Simulation summary

According to HSE06, SnInY$_{4}$C$_{2}$ (space group P-6m2, #187) has a N(E) within ~0.4 eV of E$_{F}$ of 0.318 states/eV per atom.

At the OFR2 level, AuPtCuCa$_{6}$ (space group P312, #149) shows a N(E) within ~0.4 eV of E$_{F}$ of 0.572 states/eV per atom.

At the PBEsol+U level, MnCrMg$_{6}$O$_{8}$ (space group P4/mmm, #123) shows a N(E) within ~0.4 eV of E$_{F}$ of 0.051 states/eV per atom, a spin polarization ratio near the Fermi energy of 85.75 % and a maximum site-projected spin moment of 4.572 Bohr magnetons.

At the r²SCAN+SOC level, Zn$_\text{Cu}$ (site 2 of 2) in SnInCu$_{6}$ (space group P-6m2, #187) (1 of 18 replaced) shows a N(E) within ~0.4 eV of E$_{F}$ of 0.264 states/eV per atom.

According to HISS, Cu$_\text{Sn}^{0}$ (site 1 of 2) in Sn$_{2}$NiCu$_{3}$Ag$_{2}$ (space group Pmm2, #25) (periodic cell with 32 atoms) has a N(E) within ~0.4 eV of E$_{F}$ of 0.263 states/eV per atom.

According to rev-vdW-DF2, Te$_\text{Se}$ in Y$_{4}$AsP$_{2}$Se (space group P2/m, #10) (1 of 4 replaced) has a N(E) within ~0.4 eV of E$_{F}$ of 0.234 states/eV per atom.

According to PBEsol, Ta$_\text{Zr}$ (site 2 of 5) in Zr$_{5}$Hf$_{3}$N$_{8}$ (space group P3m1, #156) (Ta doping level: 6.67%) has a N(E) within ~0.4 eV of E$_{F}$ of 0.265 states/eV per atom.

At the PBEsol level, Ni substituting for Pd (site 2 of 3) in Hf3Pd5 (space group P4/mmm) (1 in 20) shows a N(E) within ~0.4 eV of E$_{F}$ of 0.531 states/eV per atom.